Simulation summary

Compound	Case	Functional	Remark	Nuclear quadrupole coupling constant for niobium-93 [MHz]	EFG asymmetry (Vxx − Vyy)/Vzz
baddeleyite-type hafnium oxide	fluorine–niobium complex (F_O–Nb_Hf), charge 0, spin 1, on the O site with 3 Hf at a mean 2.08 Å, about C1 symmetry, nucleus: Nb with 6 O at 2.09 to 2.27 Å and 1 F at 2.22 Å, part of the defect and with the most spin	DFT-HSE06	not checked against measurements	-48.1	0.04